DFT results

Compound, Space group, Case, Theory, Remark, Result
4H-carborundum, P6_3mc, "substitutional strontium on the silicon site (Sr_Si), on the 2a site with 4 C neighbours at a mean 1.88 Å", G0W0 from r2SCAN + r2SCAN relaxation energies, the host's gap may be too narrow; not converged with the cell's size; not checked against measurements, transition level above valence band (-1/-2) 1.96 eV
α-quartz silicon(IV) oxide, P3_221, substitutional copper on the silicon site (Cu_Si), DD-RSH-CAM, less sure for a partly filled d or f shell; the host's gap may be too wide; this method missed its lab check, transition level above valence band (0/-1) 3.72 eV; transition level below conduction band (0/-1) 7.20 eV; transition level above valence band (-1/-2) 6.02 eV; transition level below conduction band (-1/-2) 4.91 eV
beta-trisilicon tetranitride, -, "substitutional gold on the silicon site (Au_Si), net spin 0 μB at charge -1 and 1 μB at charge -2, in a metastable form at charge -1", DD-r2SCAN, a lower electronic state was found, transition level above valence band (-1/-2) 2.53 eV; transition level below conduction band (-1/-2) 4.43 eV
sinoite (disilicon dinitride oxide), -, substitutional boron on the nitrogen site (B_N), G0W0 from r2SCAN + r2SCAN relaxation energies, a charge may not be stable; an unsure finite-size correction; the carriers may be the host's own; the host's gap may be too narrow; not converged with the cell's size; not checked against measurements, transition level above valence band (+4/+3) 0.95 eV